1. Tm15S22 [C2/m]: DFT (r2SCAN) average Bader charge of Tm 1.97 e, average Bader charge of S -1.34 e
2. HgGa2Te2S2 [C2]: r2SCAN+rVV10 average Bader charge of Hg 0.35 e, average Bader charge of Ga 1.00 e, average Bader charge of Te -0.33 e, average Bader charge of S -0.85 e
3. Fr2AgSbBr6 [Fm-3m]: r2SCAN+rVV10 average Bader charge of Fr 0.87 e, average Bader charge of Ag 0.55 e, average Bader charge of Sb 1.39 e, average Bader charge of Br -0.61 e
4. C12H17BrO2 [P-1]: r2SCAN+rVV10 average Bader charge of C 0.16 e, average Bader charge of H 0.03 e, average Bader charge of O -1.20 e, average Bader charge of Br -0.15 e
5. Pd2ScF8 [C2/m]: DFT (r2SCAN) average Bader charge of Pd 1.44 e, average Bader charge of Sc 2.27 e, average Bader charge of F -0.64 e
6. Mg2Zr2Pt3 intermetallic [R3m]: DFT (r2SCAN) average Bader charge of Mg 1.57 e, average Bader charge of Zr 1.75 e, average Bader charge of Pt -2.21 e
7. cesium rubidium potassium bromide (CsRb3K4Br8) [R-3m]: r2SCAN+rVV10 average Bader charge of Cs 0.82 e, average Bader charge of Rb 0.84 e, average Bader charge of K 0.84 e, average Bader charge of Br -0.84 e
8. CsZnScTe2Se [Cmcm]: r2SCAN+rVV10 average Bader charge of Cs 0.78 e, average Bader charge of Zn 0.64 e, average Bader charge of Sc 1.75 e, average Bader charge of Te -1.03 e, average Bader charge of Se -1.10 e